DFT results

Q: What does r²SCAN give for Y3Cu8Zn (R3m, No. 160)?
A: The mean Bader basin volume (Y) is 15.1 Å³, the mean Bader basin volume (Cu) is 15.8 Å³ and the mean Bader basin volume (Zn) is 17.1 Å³.

Q: What does r²SCAN+rVV10 give for Rb2Pt(OH)6 (P-3, No. 147)?
A: The mean Bader basin volume (Rb) is 24.6 Å³, the mean Bader basin volume (Pt) is 12.6 Å³, the mean Bader basin volume (O) is 15.1 Å³ and the mean Bader basin volume (H) is 1.9 Å³.

Q: What does r²SCAN+rVV10 give for K2Ag2SnTe4 (Fmm2, No. 42)?
A: The mean Bader basin volume (K) is 21.9 Å³, the mean Bader basin volume (Ag) is 22.5 Å³, the mean Bader basin volume (Sn) is 24.2 Å³ and the mean Bader basin volume (Te) is 42.9 Å³.

Task: estimate the r²SCAN result for La3ScS6 (Pnnm, No. 58).
Answer: mean Bader basin volume (La) 20.5 Å³, mean Bader basin volume (Sc) 10.3 Å³ and mean Bader basin volume (S) 27.5 Å³

Q: What does r²SCAN+rVV10 give for In4Te3Se (P2/c)?
A: The mean Bader basin volume (In) is 22.4 Å³, the mean Bader basin volume (Te) is 35.8 Å³ and the mean Bader basin volume (Se) is 30.3 Å³.

Task: estimate the r²SCAN result for CaPt4Ga2 (P4_2/mnm, No. 136).
Answer: mean Bader basin volume (Ca) 13.2 Å³, mean Bader basin volume (Pt) 20.5 Å³ and mean Bader basin volume (Ga) 12.6 Å³

Q: What does r²SCAN give for MgZr4Co2In4 (P2/m, No. 10)?
A: The mean Bader basin volume (Mg) is 9.1 Å³, the mean Bader basin volume (Zr) is 16.8 Å³, the mean Bader basin volume (Co) is 17.2 Å³ and the mean Bader basin volume (In) is 28.3 Å³.

Task: estimate the r²SCAN+rVV10 result for NaC10NF14 (P-1, No. 2).
Answer: mean Bader basin volume (Na) 8.4 Å³, mean Bader basin volume (C) 6.2 Å³, mean Bader basin volume (N) 12.9 Å³ and mean Bader basin volume (F) 14.2 Å³